Computed values

With r2SCAN meta-GGA, we obtain for a substitutional S impurity at the O site next to a substitutional In impurity at the Hf site in monoclinic HfO2 (space group P2_1/c) (charge +3, on the O site with 4 Hf at 2.14 to 2.25 Å) a Bader charge of O (one atom 4.7 Å from the defect's centre) of -1.28 e, a Bader charge of Hf (one atom 4.9 Å from the defect's centre) of 2.67 e and a Bader charge of O (one atom 5.7 Å from the defect's centre) of -1.33 e.

With r²SCAN on r²SCAN+rVV10 geometries, we obtain for a surface O atom (bonded to Si, and to O of the adsorbate; 2.0 Å below the adsorbate-free surface's top heavy atom) beside adsorbed atomic O on non-crystalline SiO2 carrying 4.1 fluorine atoms per nm² of surface (coverage 0.69 per nm²) (remark: one small patch, and a learned potential made the glass; the surface is metastable, as it has a lower form; a bond of the surface opens; less sure, as electrons probably drifted into a level that the hole pulls down) a Bader charge of O (with the core hole, counting its charge) of -0.45 e.

With r2SCAN meta-GGA, we obtain for a substitutional Hf impurity at the Zr site next to a substitutional Al impurity at the Zr site in monoclinic ZrO2 (space group P2_1/c) (charge -1) a Bader charge of O (one atom 4.3 Å from the defect's centre) of -1.30 e, a Bader charge of Zr (one atom 4.6 Å from the defect's centre) of 2.65 e and a Bader charge of Zr (one atom 5.2 Å from the defect's centre) of 2.65 e.